According to PBEsol ΔSCF on HSE06 geometries, a Ga atom (bonded to 3 N at 1.99 to 2.00 Å; 0.0 Å from the defect's centre; 0.7 Å into the GaN from the interface at the Ga face (0001) of GaN) at a Ga dangling bond (backed by three N) (charge 0; spin moment 1 μB; 0.7 Å into the GaN from the interface at the Ga face (0001) of GaN) in a stack of HfO2-on-GaN heterostructure with (0001) substrate orientation (remark: atoms' shifts narrowly missed their lab check; one small model of the interface) has an initial-state contribution to the Ga 2p core-level shift relative to the same atom without the defect of 0.11 eV and a final-state contribution to the Ga 2p core-level shift relative to the same atom without the defect of -0.12 eV.